Calculated properties

Calculations on a surface Ga atom (bonded to 4 O; 2.5 Å below the surface's top heavy atom; one of 2 alike) of amorphous InGaZnO4 with 6.9 OH groups/nm² with r²SCAN on r²SCAN+rVV10 geometries (remark: one small patch, and a learned potential made the glass; the surface is metastable, as it has a lower form) yield a ground-state Bader charge of Ga of 1.89 e and a Q_Bader of Ga (final state, incl. core-hole charge) of 2.26 e.
With r²SCAN on r²SCAN+rVV10 geometries, we obtain for a surface Ga atom (bonded to 6 O; 1.5 Å below the surface's top heavy atom; one of 4 alike) of bare (010)-oriented β-Ga2O3 surface (remark: the surface is metastable, as it has a lower form) a ground-state Bader charge of Ga of 1.97 e and a Q_Bader of Ga (final state, incl. core-hole charge) of 2.36 e.
With r²SCAN, we obtain for an interstitial Ru atom in ZB GaAs (charge +2, atom: Ga with 4 As at 2.40 to 2.50 Å and 1 Ru at 2.61 Å, 2.6 Å from the defect) a ground-state Bader charge of Ga of 0.67 e and a change in Ga Bader charge relative to the perfect crystal of 0.00 e.
With r²SCAN, we obtain for a pair made of an interstitial F atom and a Ge dopant on a Ga site in wurtzite GaN (charge 0) a Ga Bader charge (one atom, 3.5 Å from the defect center) of 1.62 e, a Ga Bader charge (one atom, 4.0 Å from the defect center) of 1.61 e and an average partial charge from Bader analysis of 2 gallium atoms 4.8 Å away from the defect center of 1.61 e.